Within PBEsol, Cd5S4Se [I-4] is found to have a bulk modulus K of 59 GPa.

Within r2SCAN, As$_4$BGa$_3$ [R3m] (lattice parameters set to Ga$_3$BP$_4$ values) is found to have a calculated minimum direct energy gap of 0.496 eV.

AgMo$_2$Ru [P4mm] was studied in r2SCAN, where its formation energy equals 0.43 eV per atom.

HgMg$_3$Se$_4$ [P$\bar{4}$3m] was studied in PBEsol, where its directionally averaged long-wavelength refractive index equals 2.476 and its birefringence Δn (n$_e$ − n$_o$) equals 0.000.

Within PBEsol, SnZnZr$_4$ [I422] is found to have a resistivity–mean free path product in the basal plane of 21.16 10⁻¹⁶ Ω m², an out-of-plane (c-axis) ρλ product of 10.35 10⁻¹⁶ Ω m², a ν$_H$ of 0.303, an aggregate compressional wave velocity V$_P$ of 4.947 km/s, a polycrystalline shear wave velocity of 2.631 km/s and a Debye characteristic temperature from elastic data of 317.8 K.

Within PBEsol, HfP$_3$Y$_2$ [I4/mmm] is found to have a DOS near E$_F$ (about ±0.2 eV) of 0.242 states/eV per atom, a VRH shear modulus G of 73.90 GPa, an E$_{Hill}$ of 181.2 GPa, a C11 of 200.5 GPa, a C12 of 98.57 GPa and a C13 of 28.24 GPa.

MoPt2Au2 [P-3m1] (-1% uniaxial strain along [1-100]) was studied in r2SCAN, where its lowest zone-centre optic mode frequency (negative when imaginary) equals 25.17 cm^-1.

Within HSE06+D3, AsAuS$_2$ [Pm] is found to have a mean distance between the arsenic site and the 4 closest atoms of 2.263 angstrom.

V3C [Cmcm] was studied in PBEsol, where its bulk modulus K equals 264 GPa.

CuNi$_2$Zn$_4$ [I4/mmm] was studied in SevenNet-l3i5 (machine-learned potential), where its VRH shear modulus G equals 23.77 GPa, its E$_{Hill}$ equals 66.77 GPa, its C11 equals 120.9 GPa, its C12 equals 119.4 GPa, its C13 equals 106.2 GPa and its C33 equals 144.9 GPa.

As$_3$Cd$_2$PSn$_2$ [C2] was studied in LDA, where its volume equals 26.4 Å3/atom.

CsBrCl$_2$ (cesium dichlorobromide) [R$\bar{3}$m] was studied in AFQMC, where its cohesion energy equals 2.487 eV per atom.

Within PBEsol+SOC, Cl$_2$MnO$_2$Sr$_2$ [I4/mmm] (uniaxially strained by -0.8% along [001]) is found to have a DOS near E$_F$ (about ±0.2 eV) of 0.302 states/eV per atom, a highest spin moment of any atom of 4.078 Bohr magnetons and a maximum magnitude of the site-projected orbital moment of 0.008 Bohr magnetons.

Within RS-DDH, NbO$_6$ScSr$_2$ [Fm$\bar{3}$m] (lattice parameters set to Ba$_2$ScNbO$_6$ values) is found to have a calculated band-gap energy of 4.74 eV.

Within r2SCAN, Mo$_4$TaW$_3$ [Pmmm] is found to have a formation energy of -0.08 eV per atom.

Within r2SCAN, Ir2GeSb [Pmc21] is found to have an e-ph coupling constant of 0.216 and an average distance an electron travels between collisions at room temperature of 14.02 nm.

Within SevenNet-0 (machine-learned potential), AgCuAl2 [Cm] is found to have a volume of 15.2 Å3/atom.

CuPd$_2$Sc [P4/mmm] was studied in PET-OMAD-S (machine-learned potential), where its C44 equals 74.77 GPa, its ν$_H$ equals 0.302, its aggregate compressional wave velocity V$_P$ equals 5.037 km/s, its polycrystalline shear wave velocity equals 2.684 km/s and its Debye characteristic temperature from elastic data equals 364.6 K.

Within PET-OMat-S (machine-learned potential), Al$_4$LaRhSi$_2$ [P4/mmm] is found to have a formation energy of -0.63 eV per atom.

Within PBEsol, TiTa2Nb3C3 [R3] is found to have a volume of 13.5 Å3/atom.

AgCuSn$_8$ [C222] was studied in PBEsol, where its formation energy equals -0.02 eV per atom.

Within r2SCAN, B$_3$N$_2$P [I$\bar{4}$m2] is found to have a CBM effective mass of 0.43 m_e.

SSe$_3$Si$_2$ [C2] was studied in PBEsol, where its hole effective mass m$_h$* harmonically averaged over directions equals 0.891 m_e, its VRH shear modulus G equals 16.18 GPa, its E$_{Hill}$ equals 39.49 GPa, its ν$_H$ equals 0.220 and its aggregate compressional wave velocity V$_P$ equals 3.507 km/s.

Within LAK, CCsP [R3m] is found to have a hole effective mass m$_h$* harmonically averaged over directions of 1.759 m_e.

Within r2SCAN, AuBa$_2$In$_3$ [Cm] (under an applied pressure of 4 GPa) (remark: doubtful: two programs disagree under PBEsol) is found to have a first-shell Au bond distance (max.) of 3.701 angstrom.

CdHgS$_2$ [P$\bar{4}$m2] (under an applied pressure of 8 GPa) was studied in HSE06 (remark: without LO-TO splitting), where its highest Γ-point phonon frequency equals 326 cm^-1.

Within GW (G0W0@r2SCAN), LiPtVZn [F$\bar{4}$3m] (lattice parameters set to LiNbPtZn values) is found to have a calculated band-gap energy of 0.55 eV.

KRbSe$_6$ [C2/m] was studied in LDA, where its formation energy equals -0.35 eV per atom.

LiPtSnY [F$\bar{4}$3m] was studied in PBEsol, where its hole effective mass m$_h$* harmonically averaged over directions equals 0.266 m_e, its VRH shear modulus G equals 57.09 GPa, its E$_{Hill}$ equals 144.9 GPa, its C11 equals 155.0 GPa and its C12 equals 79.58 GPa.

Mg2ZrPt4Ge [P4/mmm] was studied in r2SCAN+SOC, where its DOS near E$_F$ (about ±0.2 eV) equals 0.530 states/eV per atom.

BNbS [R$\bar{3}$m] was studied in LDA, where its volume equals 13.4 Å3/atom.

Within DD-PBE0, CaGeS2 [Pm] is found to have a calculated minimum direct energy gap of 1.013 eV.